Computed values

Within DFT (r2SCAN), LaPd6In [P4/mmm] is found to have an interband ε<sub>2</sub> at 3 eV of 15 and an interband ε<sub>2</sub> at 5 eV of 7.8. Within DFT (r2SCAN), La<sub>2</sub>Rh<sub>3</sub>IrGa<sub>4</sub> [P-4m2] is found to have a stiffness matrix element C<sub>11</sub> of 184 GPa, a stiffness matrix element C<sub>12</sub> of 94.6 GPa, a stiffness matrix element C<sub>13</sub> of 106 GPa, a stiffness matrix element C<sub>33</sub> of 184 GPa, a stiffness matrix element C<sub>44</sub> of 32.8 GPa and a stiffness matrix element C<sub>66</sub> of 34.7 GPa.